Simulation summary

Formula  Space group  Functional  Result
orthorhombic PdNi5Te4Se4  Imm2  r2SCAN  average distance between Te and its 4 nearest neighbours 2.549 Å
monoclinic ordered BaCu2Te0.25Se1.75  Pm  PBEsol  average distance between Te and its 4 nearest neighbours 2.596 Å; average distance between Se and its 4 nearest neighbours 2.488 Å